Calculated properties

Crystal & Space group & Case & Theory & off-center displacement of Sc [angstrom] \\
\hline
β-gallia & C2/m, no. 12 & gallium-site scandium (ScGa), octahedral Ga site, neutral charge state & DFT-r2SCAN & 0.05 \\